DFT results

Within PBEsol on rescaled r²SCAN geometries (VASP), Zr on Ag's site at the intrinsic stacking fault on (111) in Ag in Fm-3m (remark: not checked against measurements) is found to have an E_seg at the site nearest the fault plane, negative for binding of 0.031 eV and a ΔE_seg (most favorable site near the fault, negative = segregation favored) of 0.004 eV.
substitutional W at the Co site 1.9 Å below the Co/Si-terminated CoSi2(110) surface was studied in BEEF-vdW on rescaled rev-vdW-DF2 geometries (remark: the same calculation in rev-vdW-DF2 missed its lab check on pure metals; reference state: metastable, as the impurity lies lower away from the site), where its energy of the impurity at this site relative to the same kind of site 3.8 Å deep (negative means more stable here) equals 0.03 eV.
Ga on Cd's site at the I2 stacking fault on (0001) in CdS in P63mc (charge +1) was studied in r2SCAN meta-GGA (remark: not checked against measurements), where its dopant segregation energy at the site closest to the fault plane, taken from the side of the polar fault with the lower dopant energy, negative values meaning segregation is favored equals 0.038 eV and its minimum segregation energy over sites near the planar fault, for the side of the polar fault on which the defect has the lower energy, negative if bound to the fault equals 0.001 eV.
Within HSE06 on r²SCAN geometries (VASP), interstitial Cr at the intrinsic stacking fault on (111) in Ge in Fd-3m (charge +1) (remark: not checked against measurements) is found to have an E_seg at the most favorable fault site, negative for attraction to the fault of -0.127 eV.